Relaxed structures from a DFT study of hexafluoroacetylacetone (enol) adsorbed on bare Pd(111)

They can include metastable forms and reference structures, such as a clean host or a free molecule. Learned potentials proposed many of the starting structures, and made any amorphous part.

A slab (C5F6H2O2Pd64), relaxed in r2SCAN+rVV10 with the first 32 atoms held:
79
Lattice="11.0037 0 0 -5.5019 9.5295 0 0 0 28" pbc="T T F"
Pd 0 1.589 5
Pd 2.751 1.589 5
Pd 5.503 1.589 5
Pd 8.254 1.589 5
Pd -1.375 3.971 5
Pd 1.375 3.971 5
Pd 4.127 3.971 5
Pd 6.878 3.971 5
Pd -2.751 6.354 5
Pd 0 6.354 5
Pd 2.751 6.354 5
Pd 5.503 6.354 5
Pd -4.127 8.736 5
Pd -1.375 8.736 5
Pd 1.375 8.736 5
Pd 4.127 8.736 5
Pd 1.375 0.794 7.246
Pd 4.127 0.794 7.246
Pd 6.878 0.794 7.246
Pd 9.629 0.794 7.246
Pd 0 3.177 7.246
Pd 2.751 3.177 7.246
Pd 5.503 3.177 7.246
Pd 8.254 3.177 7.246
Pd -1.375 5.559 7.246
Pd 1.375 5.559 7.246
Pd 4.127 5.559 7.246
Pd 6.878 5.559 7.246
Pd -2.751 7.942 7.246
Pd 0 7.942 7.246
Pd 2.751 7.942 7.246
Pd 5.503 7.942 7.246
Pd -1.369 2.372 9.468
Pd 1.387 2.394 9.489
Pd 4.13 2.389 9.483
Pd 6.88 2.377 9.472
Pd -0.003 4.768 9.472
Pd 2.748 4.772 9.531
Pd 5.499 4.757 9.476
Pd 8.252 4.761 9.466
Pd -4.116 7.139 9.465
Pd -1.34 7.133 9.509
Pd 1.393 7.131 9.522
Pd 4.113 7.126 9.513
Pd -5.488 9.517 9.461
Pd -2.733 9.521 9.472
Pd 0.009 9.524 9.473
Pd 2.76 9.523 9.468
Pd 0.009 1.542 11.718
Pd 2.774 1.554 11.733
Pd 5.511 1.581 11.732
Pd 8.255 1.578 11.726
Pd -1.402 3.938 11.703
Pd 1.331 3.885 11.737
Pd 6.887 3.956 11.725
Pd -2.72 6.343 11.724
Pd 5.561 6.347 11.711
Pd -4.084 8.717 11.729
Pd -1.352 8.72 11.746
Pd 1.378 8.765 11.72
Pd 4.174 8.765 11.712
Pd 4.139 3.958 11.757
Pd 0.034 6.311 11.849
Pd 2.822 6.421 11.911
O 0.835 4.381 13.765
C 0.609 5.686 13.803
C 1.771 6.578 13.86
C 3.085 6.051 14.029
H 2.447 4.286 14.139
H 1.607 7.617 14.129
O 3.327 4.743 14.264
F -1.658 5.364 14.484
F 5.376 6.53 14.462
F 3.988 8.208 14.481
C -0.545 6.064 14.739
F -0.846 7.374 14.678
C 4.119 6.899 14.754
F -0.19 5.798 16.009
F 3.96 6.75 16.076

A slab (C5F6H2O2Pd64), relaxed in r2SCAN+rVV10 with the first 32 atoms held:
79
Lattice="11.0037 0 0 -5.5019 9.5295 0 0 0 28" pbc="T T F"
Pd 0 1.589 5
Pd 2.751 1.589 5
Pd 5.503 1.589 5
Pd 8.254 1.589 5
Pd -1.375 3.971 5
Pd 1.375 3.971 5
Pd 4.127 3.971 5
Pd 6.878 3.971 5
Pd -2.751 6.354 5
Pd 0 6.354 5
Pd 2.751 6.354 5
Pd 5.503 6.354 5
Pd -4.127 8.736 5
Pd -1.375 8.736 5
Pd 1.375 8.736 5
Pd 4.127 8.736 5
Pd 1.375 0.794 7.246
Pd 4.127 0.794 7.246
Pd 6.878 0.794 7.246
Pd 9.629 0.794 7.246
Pd 0 3.177 7.246
Pd 2.751 3.177 7.246
Pd 5.503 3.177 7.246
Pd 8.254 3.177 7.246
Pd -1.375 5.559 7.246
Pd 1.375 5.559 7.246
Pd 4.127 5.559 7.246
Pd 6.878 5.559 7.246
Pd -2.751 7.942 7.246
Pd 0 7.942 7.246
Pd 2.751 7.942 7.246
Pd 5.503 7.942 7.246
Pd -1.367 2.386 9.482
Pd 1.384 2.367 9.475
Pd 4.13 2.362 9.47
Pd 6.883 2.37 9.465
Pd 2.755 4.749 9.472
Pd 5.505 4.749 9.468
Pd -2.745 4.776 9.53
Pd 0.007 4.771 9.517
Pd -4.115 7.13 9.502
Pd -1.387 7.124 9.504
Pd 1.384 7.134 9.464
Pd 4.136 7.136 9.464
Pd -5.489 9.518 9.472
Pd -2.732 9.506 9.501
Pd -0.007 9.499 9.492
Pd 2.758 9.52 9.467
Pd 2.768 1.544 11.738
Pd 5.512 1.542 11.713
Pd 8.27 1.548 11.725
Pd 0.019 1.551 11.737
Pd 1.402 3.91 11.738
Pd 4.13 3.921 11.724
Pd 6.865 3.896 11.711
Pd 0.077 6.31 11.74
Pd 2.787 6.312 11.718
Pd 5.477 6.317 11.715
Pd -4.146 8.725 11.728
Pd 1.432 8.717 11.716
Pd 4.146 8.708 11.731
Pd -1.358 3.905 11.767
Pd -1.34 8.674 11.833
Pd -2.798 6.285 11.9
O -0.059 7.051 13.753
C -2.436 7.317 13.841
C -1.087 7.887 13.788
C -2.629 5.915 14.02
H -0.778 5.588 14.148
H -3.258 7.974 14.107
O -1.614 5.058 14.275
F 5.804 0.179 14.466
F 6.817 4.168 14.458
F 6.054 6.207 14.469
F 3.654 0.454 14.658
C 7.124 5.442 14.745
C -0.853 9.08 14.721
F -0.796 8.643 15.993
F 7.331 5.511 16.067

A slab (C5F6H2O2Pd64), relaxed in r2SCAN+rVV10 with the first 32 atoms held:
79
Lattice="11.0037 0 0 -5.5019 9.5295 0 0 0 28" pbc="T T F"
Pd 0 1.589 5
Pd 2.751 1.589 5
Pd 5.503 1.589 5
Pd 8.254 1.589 5
Pd -1.375 3.971 5
Pd 1.375 3.971 5
Pd 4.127 3.971 5
Pd 6.878 3.971 5
Pd -2.751 6.354 5
Pd 0 6.354 5
Pd 2.751 6.354 5
Pd 5.503 6.354 5
Pd -4.127 8.736 5
Pd -1.375 8.736 5
Pd 1.375 8.736 5
Pd 4.127 8.736 5
Pd 1.375 0.794 7.246
Pd 4.127 0.794 7.246
Pd 6.878 0.794 7.246
Pd 9.629 0.794 7.246
Pd 0 3.177 7.246
Pd 2.751 3.177 7.246
Pd 5.503 3.177 7.246
Pd 8.254 3.177 7.246
Pd -1.375 5.559 7.246
Pd 1.375 5.559 7.246
Pd 4.127 5.559 7.246
Pd 6.878 5.559 7.246
Pd -2.751 7.942 7.246
Pd 0 7.942 7.246
Pd 2.751 7.942 7.246
Pd 5.503 7.942 7.246
Pd 5.499 0.015 9.461
Pd 8.254 0.006 9.463
Pd -1.352 2.37 9.513
Pd 1.361 2.369 9.498
Pd 4.131 2.397 9.46
Pd 6.886 2.403 9.472
Pd -2.739 4.766 9.476
Pd 0.002 4.762 9.473
Pd 2.751 4.758 9.466
Pd 5.517 4.8 9.519
Pd -1.372 7.149 9.472
Pd 1.374 7.15 9.468
Pd 4.134 7.133 9.469
Pd -4.123 7.155 9.517
Pd -5.492 9.517 9.518
Pd -2.762 9.523 9.502
Pd 2.807 1.627 11.692
Pd 5.526 1.612 11.724
Pd 8.247 1.603 11.732
Pd -1.365 3.963 11.739
Pd 1.385 3.973 11.721
Pd 4.153 3.997 11.724
Pd 6.892 3.987 11.749
Pd -2.712 6.325 11.733
Pd 0.006 6.338 11.732
Pd 2.725 6.331 11.708
Pd -1.308 8.735 11.721
Pd 1.352 8.739 11.719
Pd 4.034 8.725 11.674
Pd 0.019 1.555 11.851
Pd 5.485 6.426 11.885
Pd -4.008 8.732 11.855
C 5.357 7.26 13.807
O 0.158 0.655 13.945
C -4.372 7.967 13.861
O 4.233 8.071 13.924
C -4.309 9.401 13.975
H 4.567 9.016 14.055
H -3.512 7.396 14.197
F 2.659 1.718 14.383
F -1.973 9.259 14.537
F 4.093 5.398 14.588
C 2.404 0.445 14.72
F 6.261 5.239 14.675
C 5.225 6.087 14.778
F 2.135 0.431 16.034
F 5.207 6.54 16.044

A slab (C5F6H2O2Pd64), relaxed in rev-vdW-DF2 with the first 32 atoms held:
79
Lattice="11.0752 0 0 -5.5376 9.5914 0 0 0 28.182" pbc="T T F"
Pd 0 1.599 5.033
Pd 2.769 1.599 5.033
Pd 5.539 1.599 5.033
Pd 8.308 1.599 5.033
Pd -1.384 3.997 5.033
Pd 1.384 3.997 5.033
Pd 4.154 3.997 5.033
Pd 6.923 3.997 5.033
Pd -2.769 6.395 5.033
Pd 0 6.395 5.033
Pd 2.769 6.395 5.033
Pd 5.539 6.395 5.033
Pd -4.154 8.793 5.033
Pd -1.384 8.793 5.033
Pd 1.384 8.793 5.033
Pd 4.154 8.793 5.033
Pd 1.384 0.799 7.293
Pd 4.154 0.799 7.293
Pd 6.923 0.799 7.293
Pd 9.692 0.799 7.293
Pd 0 3.198 7.293
Pd 2.769 3.198 7.293
Pd 5.539 3.198 7.293
Pd 8.308 3.198 7.293
Pd -1.384 5.595 7.293
Pd 1.384 5.595 7.293
Pd 4.154 5.595 7.293
Pd 6.923 5.595 7.293
Pd -2.769 7.994 7.293
Pd 0 7.994 7.293
Pd 2.769 7.994 7.293
Pd 5.539 7.994 7.293
Pd -1.38 2.406 9.539
Pd 1.389 2.388 9.534
Pd 4.154 2.384 9.53
Pd 6.925 2.391 9.525
Pd 2.769 4.786 9.532
Pd 5.537 4.786 9.527
Pd 1.387 7.186 9.525
Pd 4.158 7.19 9.523
Pd -5.529 9.586 9.531
Pd 2.772 9.588 9.527
Pd -2.767 4.815 9.589
Pd 0.002 4.808 9.571
Pd -4.143 7.182 9.563
Pd -1.4 7.177 9.568
Pd -2.753 9.574 9.561
Pd -0.012 9.567 9.552
Pd 0.012 1.577 11.807
Pd 2.781 1.568 11.807
Pd 5.543 1.568 11.783
Pd 8.317 1.576 11.797
Pd -1.374 3.949 11.827
Pd 6.904 3.94 11.781
Pd 1.403 3.954 11.807
Pd 4.151 3.962 11.796
Pd 0.066 6.371 11.815
Pd 2.798 6.369 11.788
Pd 5.509 6.372 11.782
Pd -4.176 8.794 11.794
Pd 1.433 8.789 11.783
Pd 4.166 8.779 11.803
Pd -1.352 8.744 11.916
Pd -2.823 6.345 11.994
O -0.075 7.099 13.852
C -2.46 7.378 13.938
C -1.104 7.948 13.892
C -2.652 5.977 14.159
H -3.285 8.046 14.202
H -0.788 5.664 14.261
O -1.632 5.126 14.416
F 5.839 0.165 14.632
F 6.852 4.232 14.638
F 6.092 6.29 14.622
F 3.672 0.448 14.815
C 7.169 5.518 14.903
C -0.867 9.123 14.861
F -0.824 8.644 16.131
F 7.391 5.611 16.234

A slab (C5F6H2O2Pd64), relaxed in vdW-DF2 with the first 32 atoms held:
79
Lattice="11.5682 0 0 -5.7841 10.0183 0 0 0 29.4364" pbc="T T F"
Pd 0 1.671 5.257
Pd 2.892 1.671 5.257
Pd 5.785 1.671 5.257
Pd 8.677 1.671 5.257
Pd -1.446 4.175 5.257
Pd 1.445 4.175 5.257
Pd 4.339 4.175 5.257
Pd 7.231 4.175 5.257
Pd -2.892 6.68 5.257
Pd 0 6.68 5.257
Pd 2.892 6.68 5.257
Pd 5.785 6.68 5.257
Pd -4.339 9.184 5.257
Pd -1.446 9.184 5.257
Pd 1.445 9.184 5.257
Pd 4.339 9.184 5.257
Pd 1.445 0.835 7.618
Pd 4.339 0.835 7.618
Pd 7.231 0.835 7.618
Pd 10.123 0.835 7.618
Pd 0 3.34 7.618
Pd 2.892 3.34 7.618
Pd 5.785 3.34 7.618
Pd 8.677 3.34 7.618
Pd -1.446 5.844 7.618
Pd 1.445 5.844 7.618
Pd 4.339 5.844 7.618
Pd 7.231 5.844 7.618
Pd -2.892 8.349 7.618
Pd 0 8.349 7.618
Pd 2.892 8.349 7.618
Pd 5.785 8.349 7.618
Pd 7.231 2.492 9.947
Pd 4.34 7.51 9.946
Pd -5.777 10.013 9.948
Pd 2.892 10.013 9.946
Pd -1.44 2.505 9.953
Pd 1.452 2.493 9.959
Pd 4.338 2.488 9.953
Pd -2.889 5.018 9.986
Pd 0.006 5.026 10
Pd 2.895 4.997 9.957
Pd 5.783 4.996 9.951
Pd -4.331 7.501 9.966
Pd -1.453 7.499 9.988
Pd 1.446 7.5 9.957
Pd -2.869 9.994 9.99
Pd -0.016 9.988 9.982
Pd 0.015 1.644 12.33
Pd 2.909 1.624 12.334
Pd 5.787 1.629 12.302
Pd 8.691 1.646 12.318
Pd -1.434 4.122 12.323
Pd 1.472 4.121 12.333
Pd 4.342 4.13 12.323
Pd 7.221 4.119 12.301
Pd 2.931 6.645 12.316
Pd 5.763 6.65 12.305
Pd -4.362 9.181 12.306
Pd 1.503 9.176 12.293
Pd 4.355 9.166 12.323
Pd -2.946 6.642 12.411
Pd 0.064 6.643 12.369
Pd -1.439 9.099 12.495
O -0.145 7.401 14.531
C -1.178 8.202 14.659
C -2.52 7.624 14.861
H -3.363 8.29 14.979
H -0.85 5.837 15.082
F 6.044 0.087 15.164
C -2.685 6.296 15.205
F 7.276 4.507 15.307
O -1.7 5.386 15.335
F 3.86 0.373 15.441
F 6.509 6.582 15.454
C -0.901 9.474 15.508
C 7.565 5.766 15.766
F -0.782 9.11 16.832
F 7.638 5.69 17.132
